Calculations on Sc5RuRh4 (P4/mmm) with r²SCAN yield a Drude plasma energy ħΩ_p of 4.23 eV, a root-mean-square Fermi velocity of 6.34 ×10⁵ m/s, a ρ<sub>0</sub> × λ of 19.1 ×10⁻¹⁶ Ω m², a lowest plasma frequency ω<sub>p</sub> of 4.13 eV, an ω<sub>p</sub>,max of 4.29 eV and a product of resistivity and electron mean free path along the most favourable axis of 18.0 ×10⁻¹⁶ Ω m².
Calculations on trigonal LiSrPuBr<sub>6</sub> (P-31c) with r²SCAN+U yield an average atomic basin volume of lithium from Bader analysis of 4.0 Å³, an average atomic basin volume of strontium from Bader analysis of 20.2 Å³, an average atomic basin volume of plutonium from Bader analysis of 21.5 Å³ and an average atomic basin volume of bromine from Bader analysis of 41.7 Å³.
Calculations on TlAlS2 (C2/c) with r²SCAN+rVV10 yield a distance between the nearest aluminum and sulfur atoms of 2.25 angstrom and a distance between the nearest thallium and sulfur atoms of 3.26 angstrom.
Calculations on tetragonal Sc<sub>2</sub>Zr<sub>2</sub>CBi<sub>2</sub> (I4/mmm) with r²SCAN yield a 6s-projected electron count per Bi site in the occupied bands of 1.7, an E<sub>F</sub>-referenced center of mass of the occupied Bi 6s partial DOS of -11.71 eV, a 6p-projected electron count per Bi site in the occupied bands of 3.8 and an E<sub>F</sub>-referenced center of mass of the occupied Bi 6p partial DOS of -3.35 eV.
With r²SCAN+U, we obtain for rhombohedral cobalt zirconium hexafluoride (R-3) an electric field gradient (EFG) V<sub>zz</sub> at cobalt nuclei of 9.21 ×10²¹ V/m², an EFG asymmetry (Co) of 0.00, a modulus of the cobalt nuclear quadrupole coupling e²Qq/h of 93.5 MHz, a maximum cobalt nuclear quadrupole resonance (NQR) frequency of 20.0 MHz, an electric field gradient (EFG) V<sub>zz</sub> at zirconium nuclei of -0.26 ×10²¹ V/m² and an EFG asymmetry (Zr) of 0.03.
Calculations on YRhAl4 (Cmcm) with r²SCAN yield a L* (CIELAB colour) of 80, an a* value of 2, a CIE b* of 1 and a C* of 2.
With r²SCAN+rVV10, we obtain for orthorhombic Na<sub>2</sub>SnBr<sub>5</sub> (Cmcm) a formation energy of -1.20 eV per atom.
Calculations on Y2Cu2Al (P4/mbm) with r²SCAN yield an ε<sub>2</sub> at 3 eV excluding the intraband (Drude) term of 10 and an ε<sub>2</sub> at 5 eV excluding the intraband (Drude) term of 5.9.
Calculations on CsP2IO8 (C2/m) with r²SCAN shifted to the HSE06 gap+SOC yield an energy at which direct absorption first reaches 1 per micrometre of 3.61 eV, a computed absorption edge offset above E<sub>g</sub> of 0.21 eV, an energy at which direct absorption first reaches 10 per micrometre of 3.69 eV, an α at 589 nm (direct transitions only) of 0.00 per μm and an ideal solar conversion efficiency of a 0.5 micron thick PV cell without phonon-assisted absorption of 0.8 %.
Calculations on cubic Ni<sub>3</sub>FeTe<sub>4</sub> (P-43m) with HSE06 yield a computed energy gap of 0.00 eV.
Calculations on tetragonal SrPdAgGa<sub>2</sub> (I-4m2) with r²SCAN yield an ε<sub>2</sub> at 0.5 eV excluding the intraband (Drude) term of 61, an ε<sub>2</sub> at 0.75 eV excluding the intraband (Drude) term of 34, an ε<sub>2</sub> at 1 eV excluding the intraband (Drude) term of 28, an ε<sub>2</sub> at 1.25 eV excluding the intraband (Drude) term of 24, an ε<sub>2</sub> at 1.5 eV excluding the intraband (Drude) term of 18 and an ε<sub>2</sub> at 2 eV excluding the intraband (Drude) term of 11.
With r²SCAN, we obtain for monoclinic K<sub>3</sub>NaRu<sub>2</sub>O<sub>8</sub> (C2/c) a stiffness coefficient c<sub>46</sub> of -3.2 GPa.